DFT results

We ran PET-OMat-S (machine-learned potential) on Bi2YInO6 (Pc) (-1.2% biaxial strain in the (001) plane) and found that its mean atomic volume is 15 Å³ per atom.
We ran PET-MAD-S 1.6 (machine-learned potential) on Ti3Nb2Ru3 (Cmmm) and found that its mean atomic volume is 16 Å³ per atom.
When CuTa₂Sb₃ (P-4m2) is calculated with SCAN+rVV10, the mean atomic volume is 19 Å³ per atom.
When B5PAs2Sb2 (I-4m2) is calculated with SCAN+rVV10, the mean atomic volume is 15 Å³ per atom.
We ran SevenNet-0 (machine-learned potential) on AgCu₄NiSn₂ (Pm) (-1% (010) biaxial strain) and found that its mean atomic volume is 15 Å³ per atom.
We ran rev-vdW-DF2 on Y₂Ag₅Si₂ (P4/mmm) and found that its mean atomic volume is 19 Å³ per atom.
When AlW7 (P4/mmm) is calculated with DFT-LDA, the mean atomic volume is 15 Å³ per atom.
We ran PET-OMat-S (machine-learned potential) on Ni3In (Pm-3m) and found that its mean atomic volume is 13 Å³ per atom.
When Li₂CaMgCl₆ (R3) is calculated with SevenNet-l3i5 (machine-learned potential), the mean atomic volume is 22 Å³ per atom.
We ran GGA-PBEsol on BiSO (I4/mmm) and found that its mean atomic volume is 19 Å³ per atom.
When V₂Pt₃ (Immm) is calculated with PET-MAD-S 1.6 (machine-learned potential), the mean atomic volume is 14 Å³ per atom.
We ran PET-MAD-S 1.6+D3(BJ) (machine-learned potential) on AlIn3Br12 (C2) (+2.4% biaxial strain in the (100) plane) and found that its mean atomic volume is 31 Å³ per atom.